Computed values

With B2GP-PLYP-D3(BJ)//ωB97X-D3(BJ), we obtain for gaseous TaH3⁻ (quartet, anion of: tantalum trihydride) (remark: the doublet is spin-contaminated, so the true gap may differ much) a doublet-state electronic energy with respect to the quartet state of 0.38 eV.
Calculations on gaseous MoEtCl3⁻ (quartet, anion of: trichloro(ethyl)molybdenum) with r2SCAN-D4//ωB97X-D3(BJ) (remark: the doublet is spin-contaminated, so the true gap may differ much) yield a doublet-state electronic energy with respect to the quartet state of 0.57 eV.
Calculations on gaseous CoH(CO)⁺ (quartet, cation of: carbonylhydridocobalt) with B2GP-PLYP-D3(BJ)//ωB97X-D3(BJ) (remark: a ground state's spin is unsure) yield a doublet-state electronic energy with respect to the quartet state of -0.01 eV.
Calculations on gaseous MoFCl3⁻ (quartet, anion of: trichlorofluoromolybdenum) with ωB97M-V//ωB97X-D3(BJ) (remark: the doublet is spin-contaminated, so the true gap may differ much) yield a doublet-state electronic energy with respect to the quartet state of 0.45 eV.